Dy3ReO7 in C2221 by r2SCAN -> average QTAIM charge of Dy 2.21 e, average QTAIM charge of Re 2.59 e, average QTAIM charge of O -1.32 e
RbBiH2F8 in P-1, #2 by r²SCAN+rVV10 -> average QTAIM charge of Rb 0.94 e, average QTAIM charge of Bi 3.02 e, average QTAIM charge of H 0.76 e, average QTAIM charge of F -0.68 e
PdPt5Bi in P4/mmm by r2SCAN -> average QTAIM charge of Pd 0.19 e, average QTAIM charge of Pt -0.22 e, average QTAIM charge of Bi 0.91 e
Bi14O16(SeO4)5 in C2, #5 by r2SCAN -> average QTAIM charge of Bi 2.00 e, average QTAIM charge of Se 2.95 e, average QTAIM charge of O -1.19 e